DFT results

- glassy TiSi2O6, one NH3 molecule, at one cell's lowest site, centred 2.42 Å from the nearest atom of the undisturbed glass, closest contact H to O 2.17 Å, at rest: r2SCAN+rVV10 (remark: a learned potential made the glass; bonds of the glass change) 7th highest harmonic normal-mode frequency of the gas species with the glass network fixed 660 1/cm, 8th highest harmonic normal-mode frequency of the gas species with the glass network fixed 610 1/cm, 9th highest harmonic normal-mode frequency of the gas species with the glass network fixed 350 1/cm, 10th highest harmonic normal-mode frequency of the gas species with the glass network fixed 210 1/cm, 11th highest harmonic normal-mode frequency of the gas species with the glass network fixed 150 1/cm, 12th highest harmonic normal-mode frequency of the gas species with the glass network fixed 140 1/cm